DFT results

We ran r2SCAN on D03 Ni3Sb (structure optimized with r2SCAN) (remark: the lattice has imaginary phonons at 295 K in one or more functionals) and found that its mean Fermi velocity is 5.80 ×10⁵ m/s. We ran LAK on L12 Pt3Ga [Pm-3m] (r2SCAN structure) (remark: the lattice has imaginary phonons at 295 K in one or more functionals) and found that its mean Fermi velocity is 4.03 ×10⁵ m/s. When TaNi2Te2 [Pnma] (r2SCAN cell and atomic positions, with c > a > b) is calculated with r2SCAN with spin–orbit coupling (remark: without dispersion, so weakly bound layers or chains may lie too far apart), the mean Fermi velocity is 3.64 ×10⁵ m/s. When D022 Al3Nb [I4/mmm] (structure optimized with r2SCAN) is calculated with HSE06, the mean Fermi velocity is 5.29 ×10⁵ m/s. We ran r2SCAN on CsHg [P-1] (r2SCAN-relaxed structure, a < b < c) and found that its mean Fermi velocity is 3.24 ×10⁵ m/s. We ran r2SCAN on Ni2B [I4/mcm] (structure optimized with r2SCAN) and found that its mean Fermi velocity is 4.06 ×10⁵ m/s. We ran r2SCAN on NbGe2 [P6_222] (structure optimized with r2SCAN) and found that its mean Fermi velocity is 4.26 ×10⁵ m/s. We ran LAK on PdSn3 [Cmce] (crystal structure from r²SCAN, cell edges b, c, a in order of increasing length) and found that its mean Fermi velocity is 7.52 ×10⁵ m/s. When MnP-type PtGe (r2SCAN cell and atomic positions, with c > a > b) is calculated with r2SCAN with spin–orbit coupling, the mean Fermi velocity is 7.19 ×10⁵ m/s. When Zr3Cu4Ge2 [P-62m] (structure optimized with r2SCAN) is calculated with HSE06, the mean Fermi velocity is 3.49 ×10⁵ m/s. We ran LAK on hexagonal Nb5Ge3 (structure optimized with r2SCAN) and found that its mean Fermi velocity is 2.85 ×10⁵ m/s. When cubic ReO3 (structure optimized with r2SCAN) is calculated with LAK, the mean Fermi velocity is 9.00 ×10⁵ m/s. We ran HSE06 on LaNi2Al3 [Cmcm] (r2SCAN structure, axes c < b < a) and found that its mean Fermi velocity is 5.42 ×10⁵ m/s. When Hf6PtAl2 [P-62m] (structure optimized with r2SCAN) is calculated with HSE06, the mean Fermi velocity is 5.32 ×10⁵ m/s. When W2OsB2 [Pnnm] (r2SCAN structure, axes c < a < b) is calculated with LAK, the mean Fermi velocity is 3.94 ×10⁵ m/s. When Li2Ga [Cmcm] (geometry optimized at the r²SCAN level, axis convention c < a < b) is calculated with LAK, the mean Fermi velocity is 9.63 ×10⁵ m/s.